{"compound": "NbSn3S8", "space_group": "P-3m1", "method": "r2SCAN+rVV10", "formation enthalpy [eV atom⁻¹]": -0.7}
{"compound": "In2SnS", "space_group": "R-3m", "method": "PET-MAD-S 1.6 (machine-learned potential)", "remark": "without LO-TO splitting", "highest-frequency Γ mode without LO–TO splitting [cm⁻¹]": 124}